First-principles data

crystal	space group	case	functional	remark	average electron effective mass [mₑ]
cubic perovskite caesium lead bromide	-	-	PBE	-	0.23
monoclinic Ta3SbN4O4	Cm, no. 8	-	PBE	doubtful	1.00
Bi2Sb4Te9	C2/m	sheet, 2 layers	PBEsol+D3	-	0.09
LaScO3	R-3c	-	PBEsol	-	1.09
trigonal ZrPI	P3m1, no. 156	-	PBE+D3(BJ)	-	0.69
rhombohedral sodium metatantalate	R-3, no. 148	-	r2SCAN	-	2.17
berndtite (stannic sulfide)	P-3m1, no. 164	two-dimensional (2D) nanosheet, 1 layer	PBEsol+D3(BJ)	-	0.36
BiSb3S2Te4	-	two-dimensional (2D) nanosheet	PBE	-	0.10